CH₃NH₂ adsorbed on the Ru (101̄1) facet | rev-vdW-DF2 | shortest bond from adsorbate N to surface Ru 2.19 Å | C-H bond length within the adsorbate 1.10 Å | C-N bond length within the adsorbate 1.48 Å | N-H bond length within the adsorbate 1.03 Å
NMe3 adsorbed on bare RuO2(110), molecular adsorption, coverage 0.85 nm⁻² | rev-vdW-DF2 | shortest bond from adsorbate N to surface Ru 2.30 Å
N₂O on an initially clean (110) surface of RuAl, molecular adsorption, coverage 1.00 nm⁻² | rev-vdW-DF2 (remark: at best metastable, as a reacted form is lower in r2SCAN+rVV10) | shortest bond from adsorbate N to surface Ru 1.90 Å
HMe-amd adsorbed on Ru/Si-terminated CsCl-type RuSi(110), HMe-amd: N,N'-dimethylacetamidine | rev-vdW-DF2 | shortest bond from adsorbate N to surface Ru 2.21 Å | longest C-N bond length within the adsorbate 1.47 Å | C-C bond length within the adsorbate 1.51 Å